Simulation summary

Task: estimate the r2SCAN with HSE06 band edges result for molybdenum in an interstitial position (Mo<sub>i</sub>) in B-tantalum pentoxide (remark: a lower state may be missing; less sure for a partly filled d or f shell; an unsure finite-size correction; the host's gap is unsure).
Answer: transition level ε(6+/5+) measured from the VBM 2.00 eV, transition level ε(6+/5+) measured down from the CBM 2.74 eV, transition level ε(5+/4+) measured from the VBM 2.32 eV, transition level ε(5+/4+) measured down from the CBM 2.42 eV, transition level ε(4+/3+) measured from the VBM 2.64 eV and transition level ε(4+/3+) measured down from the CBM 2.10 eV